First-principles data

As1 B2 Ta4 V1 in I4/mcm, tetragonal / r2SCAN / bulk modulus K: 257 GPa
Y-Mn-Ni compound Y2Mn3Ni in R-3m, rhombohedral / r2SCAN / bulk modulus K: 65 GPa
potassium lithium sulfide KLiS in P4/nmm, tetragonal / r2SCAN+rVV10 / bulk modulus K: 32 GPa
Sr-Sn compound SrSn2 in P63/mmc, hexagonal / r2SCAN+rVV10 / bulk modulus K: 38 GPa
Hf-Ti-Re-Au compound HfTiReAu in P4/nmm, tetragonal / r2SCAN / bulk modulus K: 193 GPa
SrFe2TeO6 in Cmc21 / r2SCAN / bulk modulus K: 93 GPa
manganese iron oxide MnFe2O4 in R-3, rhombohedral / r2SCAN+U / bulk modulus K: 111 GPa [measured: MnFe2O4 (spinel, Fd-3m): bulk modulus 185 GPa]
manganese titanium nitride MnTiN in P4/mmm, tetragonal / r2SCAN / bulk modulus K: 144 GPa
Cs2NiMnO4 in P2 / r2SCAN+U / bulk modulus K: 57 GPa
titanium manganese aluminum hydride Ti4Mn4AlH2 in Cmcm, orthorhombic / r2SCAN / bulk modulus K: 70 GPa
V-Be compound VBe12 in I4/mmm, tetragonal / r2SCAN / bulk modulus K: 132 GPa
FeCo3 in P4/mmm / r2SCAN / bulk modulus K: 202 GPa
lanthanum nickel arsenide LaNi2As2 in I4/mmm, tetragonal / r2SCAN / bulk modulus K: 92 GPa
Ti-V-Al compound TiV2Al in F-43m, cubic / r2SCAN / bulk modulus K: 125 GPa
Zr3MnRuAlO in F-43m / r2SCAN / bulk modulus K: 153 GPa
PBrO4 in I-4 / r2SCAN / bulk modulus K: 59 GPa
magnesium palladium titanium oxide Mg3Pd5Ti3O19 in P-1, triclinic / r2SCAN+U / bulk modulus K: 105 GPa
titanium nickel boride Ti3Ni5B2 in P4/mbm, tetragonal / r2SCAN / bulk modulus K: 206 GPa
francium nickel oxide FrNiO2 in Cmce, orthorhombic / r2SCAN / bulk modulus K: 37 GPa
Hf-Pd-Bi compound Hf3Pd4Bi4 in P-43m, cubic / r2SCAN / bulk modulus K: 101 GPa
lithium calcium copper telluride Li3CaCuTe3 in R3m, rhombohedral / r2SCAN+rVV10 / bulk modulus K: 39 GPa
Fe-Co-Al compound Fe5Co2Al7 in Cmmm, orthorhombic / r2SCAN / bulk modulus K: 147 GPa
LaMo2Al20 in Fd-3m / r2SCAN / bulk modulus K: 103 GPa
nickel ruthenium chloride NiRuCl6 in R-3, rhombohedral / r2SCAN+U+rVV10 / bulk modulus K: 47 GPa